At the GGA-PBE level, HfZrO₄ (P2₁/m, No. 11) shows a volume per atom of 11.4 Å³ per atom. At the GGA-PBE level, Mo₃Fe₃Al₂C₂ (P4̄m2, No. 115) (under 8 GPa pressure) shows a net spin moment of 0.48 μB per atom.